DFT results

Compound	Space group	System	Theory	Remark	Result
amorphous indium gallium zinc oxide with an atomic ratio of In:Ga:Zn = 2:1:2	-	O atom (bonded to 1 Ga and 3 Zn; 3.65 Å from the defect) at interstitial H (charge -1; as H on metal; nearest metals Zn at 1.6 Å, Ga at 1.8 Å, In at 2.8 Å, In at 3.1 Å and In at 3.3 Å)	LAK on r2SCAN geometries	such values missed their lab check; a learned potential made the glass; usually not the lowest form at this charge; the sign means little, as η is near 1	quadrupole coupling C_Q of ¹⁷O 2.47 MHz
Al4Sb3As	P-43m	Re on Al's site, an ordered alloy, in the growth that favours it most, with chemical potentials relative to the elements of -0.21 eV for Re and -0.48 eV for Al	r2SCAN+rVV10 with HSE06 band edges	the defect may not keep this charge in a larger cell; not checked against measurements	formation energy with Fermi level at valence band top (charge +3) 3.93 eV
non-crystalline MgAl<sub>2</sub>O<sub>4</sub>	-	one Kr atom, at one cell's bottleneck, in a ring of 4 Al, 2 Mg and 6 O atoms, centred 1.55 Å from the nearest atom of the undisturbed glass, closest contact Kr to Al 2.59 Å	r2SCAN+rVV10	a learned potential made the glass; bonds of the glass change; a lower path may be missing	length of the hop over the barrier 4.4 Å; largest net move of an atom of the glass in the hop over the barrier 1.5 Å; barrier of that single hop from its shallower side (at coarser settings) 1.60 eV; barrier of that single hop from its deeper side (at coarser settings) 2.42 eV
a-GaZnO (Ga:Zn = 2:1)	-	Ga atom (bonded to 5 O; 3.58 Å from the defect) at interstitial H (charge -1; as H on metal; nearest metals Ga at 1.5 Å, Ga at 3.3 Å, Zn at 3.3 Å, Ga at 3.3 Å and Ga at 3.4 Å)	r2SCAN	not checked against measurements; a learned potential made the glass; usually not the lowest form at this charge; includes a lasting rearrangement of the glass; without the cell's charged background, about 0.2 eV higher per unit of positive charge; with the core hole its sign may differ	initial-state Ga 1s binding-energy shift (relative to its element's mean in the defect-free film) -0.25 eV; initial-state Ga 1s binding-energy shift (relative to the same atom without the defect) 0.24 eV
θ-alumina	-	substitutional magnesium impurity at the aluminum site adjacent to a substitutional hafnium impurity at the aluminum site (Mg<sub>Al</sub>–Hf<sub>Al</sub>), charge -1, spin 1/2, on the Al site with 6 O at a mean 1.93 Å and the Al site with 6 O at a mean 1.93 Å, about C1 symmetry, nucleus: Al with 4 O at 1.75 to 1.79 Å, 3.0 Å from the atom with the most spin	HSE06	the isotropic part lacks core polarization	principal ²⁷Al hyperfine value (smallest in size) 10.4 MHz; principal ²⁷Al hyperfine value (middle in size) 11.4 MHz; principal ²⁷Al hyperfine value (largest in size) 29.3 MHz
rutile TiO<sub>2</sub> with 1 Ti replaced by Er and 1 interstitial hydrogen in a supercell of 16 formula units	-	lowest in energy of the arrangements tried, relaxed to σ<sub>ij</sub> = 0, P1 space group, indexed on the ideal rutile cell with a ≤ b	r2SCAN+rVV10	this method missed its lab check; the rutile cell can't hold a distortion that may lower it; the cell is polar, so this may be a frozen ferroelectric's response; undoped rutile TiO2 comes out much too soft	soft-mode frequency along a 40 cm-1; soft-mode frequency along b 51 cm-1; soft-mode frequency along c 52 cm-1; soft-mode share of the ionic permittivity along a 0.17; soft-mode share of the ionic permittivity along b 0.37; soft-mode share of the ionic permittivity along c 0.18
amorphous indium gallium zinc oxide with an atomic ratio of In:Ga:Zn = 1:4:1	-	Ga atom (neighbours O at 1.81, 1.82, 1.89 and 1.90 Å; nearest metal In at 2.85 Å; 6.15 Å from the defect) at an O vacancy holding one H (charge 0; as H on metal; the missing O was bonded to 3 Ga; nearest metals Ga at 1.8 Å, Ga at 2.1 Å, Ga at 2.3 Å, Zn at 2.8 Å and Ga at 3.1 Å)	HSE06 on r2SCAN geometries	a learned potential made the glass; this form is never the stable one in HSE06	net s spin on the atom (in its PAW sphere) 0.008 electrons; net p spin on the atom (in its PAW sphere) 0.006 electrons; net d spin on the atom (in its PAW sphere) 0.000 electrons
zinc-blende ZnS	F-43m	H on S's site, in the growth that favours it most, with chemical potentials relative to the elements of -0.71 eV for H and -1.97 eV for S	r2SCAN with HSE06 band edges	an unsure finite-size correction; not checked against measurements	formation energy with Fermi level at valence band top (charge -3) 12.86 eV
Tm-doped polar orthorhombic Hf<sub>0.5</sub>Zr<sub>0.5</sub>O<sub>2</sub> (Pca2₁) with Tm on 12.5% of cation sites and charge-compensating vacancies on 3.12% of O sites	-	unstressed, disorder represented by a single Hf<sub>14</sub>Zr<sub>14</sub>Tm<sub>4</sub>O<sub>62</sub> quasirandom cell	r2SCAN	-	mean static permittivity (at fixed strain) 24.6; static permittivity along the long axis a (at fixed strain) 20.6; static permittivity along b (at fixed strain) 24.7; static permittivity along the polar axis c (at fixed strain) 28.5
SiFN(CH<sub>3</sub>)<sub>2</sub>(ads) → SiN(CH<sub>3</sub>)<sub>2</sub>(ads) + F(ads) on clean Si-terminated ZrSi<sub>2</sub>(021), axes c < a < b	-	-	optB88-vdW//rev-vdW-DF2	the same calculation in rev-vdW-DF2 missed its lab check; the barrier may be too low, as DFT didn't follow the whole path	activation barrier from the adsorbed reactant 0.52 eV
rhodium aluminide	No. 221	iridium diffusion via vacancies, starting from an Ir_Al–V_Al pair, whose minimum-energy arrangement puts Ir on the Rh sublattice	r2SCAN	-	Bader charge of Ir (in the lowest state) -2.35 e; magnetic moment of Ir (in the lowest state) 0 μB; relaxation volume (in the lowest state) -3.1 Å³; shortest Ir-Al distance (in the lowest state) 2.52 Å; shortest Ir-Rh distance (in the lowest state) 2.63 Å
TiTaN2	I41/amd	Ga migration by the vacancy mechanism, an ordered alloy, on N's site, paired with a vacancy of N	RPBE on r2SCAN geometries	not checked against measurements; activation energies built on it missed their lab check	migration barrier (within the (001) plane) 2.51 eV; upper bound on the migration barrier (in all three dimensions) 2.52 eV; top of the highest hop in which the guest moves (above the lowest guest-vacancy pair) 2.42 eV